Crystal & Space group & Case & Method & Result \\
\hline
PbZn$_{4}$Se$_{5}$ & #139 & external pressure of 4.5 GPa & DFT-PBE & a-axis length 3.910 Å; cell length c 26.71 Å; calculated density 7.023 g/cc; average nearest-neighbor distance 2.590 Å; shortest Pb–neighbor distance in the first coordination shell 2.765 Å; longest Pb–neighbour distance in the first coordination sphere 2.884 Å \\
Sr3SiS & P3m1 & at 1 GPa & DFT-PBEsol & a-axis length 4.784 Å; cell length c 7.843 Å; calculated density 3.450 g/cc; average nearest-neighbor distance 3.010 Å; shortest S–neighbor distance in the first coordination shell 3.021 Å; longest S–neighbour distance in the first coordination sphere 3.064 Å \\
BaSr$_{2}$Ge$_{3}$O$_{9}$ & #123 & biaxial ε$_{∥}$ = +1.5%, (110) plane & DFT-r2SCAN & a-axis length 3.863 Å; cell length c 11.71 Å; calculated density 6.410 g/cc; average nearest-neighbor distance 2.088 Å; shortest Ba–neighbor distance in the first coordination shell 2.702 Å; longest Ba–neighbour distance in the first coordination sphere 2.814 Å \\
DyFeCo$_{4}$ & #187 & biaxial ε$_{∥}$ = -0.5%, (0001) plane & DFT-PBEsol & a-axis length 4.798 Å; cell length c 3.930 Å; calculated density 9.623 g/cc; average nearest-neighbor distance 2.455 Å; shortest Co–neighbor distance in the first coordination shell 2.383 Å; longest Co–neighbour distance in the first coordination sphere 2.415 Å \\